## Mo4S2Te3Se3 (Pm)
r²SCAN+rVV10+SOC results
volume: 21.7 Å³ per atom

## ZrSeTe, point defect As(Se) in a sheet, sublattice concentration 1/12
PET-MAD-S 1.6 (machine-learned potential) results
substitution energy: 1.84 eV

## Cs2PuO2Cl4 (cesium plutonyl chloride) (C2/m, No. 12), (001) surface plane, thickness t = 17.7 Å
HSE06 results
largest spin moment on one atom: 1.674 μB

## ScCuIn(11-20) slab (P63/mmc, No. 194), thickness t = 6.7 Å
r²SCAN results
remark: doubtful
density of states within about 0.2 eV of the Fermi level: 0.846 states/eV per atom

## Hf3ZrO (Pm-3m, No. 221)
HSE12 results
bulk modulus: 142 GPa

## ScTiPd2 (P4/mmm), (110) surface, 8.9 Å film
LDA results
remark: doubtful: it includes the strain energy of another functional's geometry
surface energy: 1.55 J/m²

## Ta3B2As (P63/mmc, No. 194), neutral point defect Ta(i), 36-atom supercell, referenced to the pure elements
HSE06 results
remark: doubtful: it includes the strain energy of another functional's geometry
formation energy: 6.88 eV

## In2S3 (indium sulfide) (R-3c, No. 167), (10-10) surface plane, thickness t = 5.7 Å
PET-OMAD-S (machine-learned potential) results
surface energy: 0.36 J/m²